HSE06 hybrid DFT predicts that a (010) slab of Ba₂SrSn₂Sb₄ (C2/m) (10.7 Å thin film) (remark: doubtful: this k-mesh is coarse for a metal) has an EA of 3.0 eV.
r2SCAN meta-GGA gives the neutral Nb_Ru defect (next to 4 Al, 3 Nb and 1 Ti) in Ti₂NbRu₆Al₃ (P3̄m1) (36-site supercell) an average displacement of first-nearest-neighbor atoms away from the defect site of 0.107 Å and a largest atomic shift in the host crystal of 0.237 Å.
r2SCAN meta-GGA predicts that a (112̄0) slab of Ba₂AgAuAs₂ (P6̄m2) (9.1 Å thin film) has an ionization energy of 3.4 eV.
evGW0@r2SCAN predicts that ordered AlSb₀.₇₅P₀.₂₅ (P4̄3m) has a calculated widest band gap in the vicinity of the Fermi level of 1.272 eV and a calculated E_LUMO − E_HOMO of 1.272 eV.
SevenNet-l3i5+D3(BJ) (machine-learned potential) predicts that a two-dimensional structure of PtS₂Cl₂ (C2/m) (4-layer slab) has a cleaving energy of 0.2 J/m2.
r2SCAN meta-GGA predicts that the neutral Fe_Ni defect (site 3 of 3) in Fe₃CoPtNi₃ (Fmmm) (32-site supercell) has a density of states N(E) averaged over approximately E_F ± 0.4 eV of 0.652 states/eV per atom, a spin polarization near the Fermi level of -61.71 %, a total magnetic moment per cell of 55.97 μ_B and a maximum site-projected spin moment of 3.172 μ_B.
HSE06 hybrid DFT predicts that a (112̄0) slab of Ta₂NbSiC₄ (P3m1) (6.6 Å thin film) has a work function φ of 4.1 eV.
r2SCAN meta-GGA gives the Ca_Mg defect in Mg₂TiIn₃S₈ (R3̄m) (1/4 substitution) (remark: doubtful: it includes the strain energy of another functional's geometry) an energy of substitution of -0.6 eV.
r2SCAN meta-GGA gives Sr₃BeN₂O (P4/mmm) a length of lattice vector a of 3.771 Å and a cell parameter along the c axis of 8.460 Å.
PET-OMat-S (machine-learned potential) gives La₂RhSe (R3̄m) an elastic modulus C44 of 27.68 GPa, a Poisson's ratio from the Hill-averaged bulk and shear moduli of 0.316, a polycrystalline longitudinal sound velocity of 3.748 km/s, a polycrystalline transverse sound velocity of 1.945 km/s and a Θ_D (elastic) of 213.6 K.
HISS gives a (010) slab of ScZr₄In (Cmmm) (7.1 Å thin film) a work function φ of 3.8 eV.
DFT (PBEsol) gives a (100) slab of Co₃Ga₂Ge₂ (Immm) (9.7 Å thin film) a surface formation energy of 1.4 J/m2.
DFT (PBEsol) predicts that the neutral Nᵢ defect in TaPt₄ (C2/m) (30-atom supercell, Pt-rich conditions) (remark: doubtful: it relaxed to a cell whose proportions differ from the given one's by over 8%) has a ΔE_f of 0.8 eV.
PBEsol+DMFT predicts that CoGa₂ (P4/mmm) has a largest persistent d-electron local moment in the paramagnet of 0.129 μ_B, an instantaneous d-shell moment (maximum over sites) of 1.367 μ_B and a m*/m_band of 1.248.
HSE06 hybrid DFT gives the neutral Zrᵢ defect in ordered Hf₁.₅Zr₀.₅N (P3̄m1) (36-site supercell) a density of states N(E) averaged over approximately E_F ± 0.4 eV of 0.367 states/eV per atom.
DFT-LDA predicts that Au5SiSb (P4/mmm) has a density of states N(E) averaged over approximately E_F ± 0.4 eV of 0.285 states/eV per atom.
HISS+SOC gives a (112̄0) slab of SrRhO₆I (P312) (5.2 Å thin film) an EA of 4.1 eV.
DFT (PBEsol) gives Zn substituting for Al in TiRuRhAl (F-43m) (1 in 8) an energy of substitution of 1.4 eV.
PBEsol+DMFT predicts that the In_Mn defect in CsCl-type MnPd (1/16 substitution) has a largest persistent d-electron local moment in the paramagnet of 3.935 μ_B and an instantaneous d-shell moment (maximum over sites) of 4.018 μ_B.
PET-OMat-S (machine-learned potential) gives the Hf_Zr defect in LaZrTe₃ (C2/m) (1/6 substitution) an energy of substitution of 0.3 eV.
PET-OMAD-S (machine-learned potential) gives the Mg_Al defect (11-fold site) in Cu₂Al₃ (P3̄m1) (1/18 substitution) an energy of substitution of -0.1 eV.
r2SCAN meta-GGA gives Mg2YIn3 (Cmmm) an E_form of -0.4 eV/atom.
r2SCAN+SOC gives Sr9In3O2 (P-3m1) a density of states N(E) averaged over approximately E_F ± 0.4 eV of 0.767 states/eV per atom.
DFT (PBEsol) predicts that a thin film exposing the (110) face of Pd₃Te (with a thickness of about 14 Å) has a density of states N(E) averaged over approximately E_F ± 0.2 eV of 0.448 states/eV per atom.